1. Y4AsTe3 [I4/mmm], (100) surface, 15.0 Å film: DFT (r2SCAN) density of states within about 0.2 eV of the Fermi level 0.440 states/eV per atom
2. (101)-oriented CrSi surface [P4/nmm], 10.3-Å-thick slab: DFT (r2SCAN) mean distance to the nearest neighbour 2.414 Å, distance between the film's outermost nuclei 9.677 Å, shortest distance between two atoms 2.368 Å
3. (110)-oriented TiV<sub>4</sub>Pt<sub>5</sub> surface [P4/mmm], 7.6-Å-thick slab: DFT (r2SCAN) work function 4.67 eV
4. Ta<sub>3</sub>Cr<sub>5</sub>N<sub>4</sub> [P4mm], Mo replacing Cr (site 5 of 5), 10% Mo substitution: PBEsol+DMFT largest lasting moment of a d shell in the paramagnet 2.382 μB, largest instantaneous moment of a d shell 2.867 μB
5. (11-20)-oriented TaW<sub>2</sub>MoP<sub>4</sub> surface [P-6m2], 4.8-Å-thick slab: r2SCAN+SOC (remark: doubtful: it includes the strain energy of another functional's geometry) surface energy 2.27 J/m2
6. MoRuRhCo [Pm], neutral vacancy on the Mo sublattice (site 2 of 2), 32-site supercell: DFT (r2SCAN) mean outward shift of the defect site's first shell of neighbours -0.039 Å, largest shift of a host atom 0.089 Å
7. (11-20)-oriented Mn<sub>4</sub>AuC<sub>2</sub>As surface [P-6m2], 4.4-Å-thick slab: DFT (PBEsol) density of states within about 0.2 eV of the Fermi level 0.648 states/eV per atom, spin polarisation near the Fermi level -9.72 %, largest spin moment on one atom 2.583 μB
8. Pt5Se9Te [P3m1], neutral Te interstitial, 45-atom cell: r2SCAN+D3(BJ) density of states within about 0.4 eV of the Fermi level 0.248 states/eV per atom
9. (11-20)-oriented Ge<sub>3</sub>Si<sub>2</sub>C surface [P3m1], 7.3-Å-thick slab: hybrid DFT (HSE06) calculated band gap 0.26 eV
10. MnPd6In [P4/mmm]: hybrid DFT (HSE06) density of states within about 0.4 eV of the Fermi level 0.509 states/eV per atom, spin polarisation near the Fermi level -30.52 %, largest spin moment on one atom 4.442 μB
11. RhIn<sub>2</sub> [I4/mcm]: hybrid DFT (HSE06) density of states within about 0.4 eV of the Fermi level 0.378 states/eV per atom
12. Co2PdSi2 [P4/mbm], (100) surface, 6.6 Å film: hybrid DFT (HSE06) calculated band gap 0.00 eV